First-principles data

Mg2SiO4 (P-3m1), under uniaxial strain of -2.25% in the [1-100] direction, other dimensions fixed; r2SCAN; median of the optical transition energies: 13.41 eV; ΔE vs. the undeformed cell: 3.582 meV/atom; longitudinal stress in uniaxial tension (+) or compression (−): -4.850 GPa
La2AlInO6 (R-3); MS2; median of the optical transition energies: 8.576 eV